With r²SCAN+rVV10, we obtain for a neutral magnesium-on-zinc antisite (site 4 of 4) in orthorhombic MgZn2O3 (Amm2, #38) (24-atom supercell) a mean outward shift of the defect site's first shell of neighbours of -0.024 Å and a largest shift of a host atom of 0.059 Å.